DFT results

Calculations on Ca3Ti3Cu4 [P4/mmm] with DFT (r2SCAN) yield a volume of 20.1 Å³ per atom.
With DFT (r2SCAN), we obtain for Ca3Si4 [#176] a bulk modulus of 61 GPa.
With DFT (r2SCAN), we obtain for In2SbSe5 [#12] a heat of formation of -0.50 eV atom⁻¹.
With r²SCAN+rVV10, we obtain for Bi3GaTe6 [C2/m] a calculated density of 6.93 g/cm³, an E_hull (compound itself excluded from the hull) of 43 meV per atom and an E_coh of 2.82 eV atom⁻¹.